Calculated properties

Calculations on Mo₃Fe₃Ge₂ (Pmmm) (uniaxially strained by -4.5% along [100]) with rSCAN yield a D(E) averaged from about 0.2 eV below to about 0.2 eV above EF of 0.650 states/eV per atom, a spin polarization near the Fermi level of 3.49 % and a largest on-site spin moment of 2.769 Bohr magnetons.
With WC, we obtain for ZrN (P6₃/mmc) a D(E) averaged from about 0.2 eV below to about 0.2 eV above EF of 0.275 states/eV per atom.
With PBEsol, we obtain for As2PI (R-3m) (at 4.5 GPa) a D(E) averaged from about 0.2 eV below to about 0.2 eV above EF of 0.493 states/eV per atom and an average vF of 8.556 10⁵ m/s.
With PBE, we obtain for Bi₂RuFeO₆ (R3) a D(E) averaged from about 0.2 eV below to about 0.2 eV above EF of 0.614 states/eV per atom, a spin polarization near the Fermi level of 36.52 % and a largest on-site spin moment of 3.437 Bohr magnetons.
Calculations on Y₂Re₂AlSb (Amm2) with PBE yield a D(E) averaged from about 0.2 eV below to about 0.2 eV above EF of 0.701 states/eV per atom.
Calculations on an atomically thin sheet of TiSe₂ (using the GeSe₂ cell parameters) with PBEsol yield a D(E) averaged from about 0.2 eV below to about 0.2 eV above EF of 0.241 states/eV per atom.
With PBEsol, we obtain for TiVC₂ (P4/mmm) a D(E) averaged from about 0.2 eV below to about 0.2 eV above EF of 0.416 states/eV per atom, an average vF of 4.365 10⁵ m/s, an isotropic shear modulus μ (Hill approximation) of 213.4 GPa, a Hill-averaged Young's modulus of 516.2 GPa, an elastic stiffness c11 of 567.8 GPa and an elastic stiffness c12 of 189.3 GPa.
With LDA, we obtain for InGaBi2 (R3m) (-1.6% biaxial strain in the (0001) plane) a D(E) averaged from about 0.2 eV below to about 0.2 eV above EF of 0.120 states/eV per atom, a strain energy per atom of 4.439 meV/atom and a mean in-plane stress (negative in compression) of -1.316 GPa.
Calculations on TaWMo (Fmm2) (+3% uniaxial strain along [100]) with LAK yield a D(E) averaged from about 0.2 eV below to about 0.2 eV above EF of 0.487 states/eV per atom and an average vF of 6.842 10⁵ m/s.
Calculations on Ni₄AuCuSn₂ (Amm2) with LDA (remark: doubtful: it relaxed to a cell whose proportions differ from the given one's by over 8%) yield a D(E) averaged from about 0.2 eV below to about 0.2 eV above EF of 0.515 states/eV per atom.
With PBE, we obtain for Ti₂CSn MAX phase (shear strain of +6.75% between the [0001] and [11̄00] directions) a D(E) averaged from about 0.2 eV below to about 0.2 eV above EF of 0.489 states/eV per atom, a strain energy per atom of 19.76 meV/atom and a shearing stress (τ) of 6.072 GPa.
Calculations on BeTiCTe (I2₁2₁2₁) with PBE yield a D(E) averaged from about 0.2 eV below to about 0.2 eV above EF of 0.574 states/eV per atom.
Calculations on MnP-type WP (uniaxially strained by +1% along [100]) with r2SCAN yield a D(E) averaged from about 0.2 eV below to about 0.2 eV above EF of 0.381 states/eV per atom.
Calculations on Eu₂GaAl₃ (R3̄m) (biaxial ε∥ = -2.25%, (0001) plane) with PBEsol (remark: doubtful) yield a D(E) averaged from about 0.2 eV below to about 0.2 eV above EF of 1.155 states/eV per atom and a spin polarization near the Fermi level of 65.13 %.
With PBE, we obtain for TiVGe₂Si₂ (F222) (uniaxially strained by +0.8% along [100]) a D(E) averaged from about 0.2 eV below to about 0.2 eV above EF of 0.371 states/eV per atom, a strain energy per atom of 0.768 meV/atom and a tension-positive uniaxial stress of 2.083 GPa.
Calculations on AgCuIn4 (I422) (+3% uniaxial strain along [001]) with r2SCAN yield a D(E) averaged from about 0.2 eV below to about 0.2 eV above EF of 0.380 states/eV per atom, a strain energy per atom of 1.851 meV/atom and a tension-positive uniaxial stress of 0.641 GPa.